| Crystal | Symmetry | Case | Functional | Remark | Result |
|---|---|---|---|---|---|
| ordered Ba₀.₅Ca₀.₅TiO₃ | Imm2 | +2% biaxial strain parallel to (001) | PBEsol | - | a-axis length 5.670 Å; lattice constant b 7.958 Å; unit-cell parameter c 5.575 Å; crystallographic density Dx 4.873 g/cc; mean nearest-neighbour distance 2.027 Å; shortest O–neighbor distance in the first coordination shell 1.866 Å |
| GeWTe₃ | - | two-dimensional (2D) nanosheet, at the lattice parameters of GeCrTe₃ | PBE | doubtful: the gap is so narrow that the bands may be crossed or inverted | theoretical smallest direct gap 0.185 eV |